Crystal	Symmetry	Functional	Mean atomic volume [A^3/atom]
SrY2S4	C2/m	DFT (r2SCAN)	27.6